Computed values

| crystal | symmetry | system | method | calculated band gap [eV] |
|---|---|---|---|---|
| In₇AlP₂As₆ | Pm, no. 6 | at 6 GPa | DFT (PBE) | 0.37 |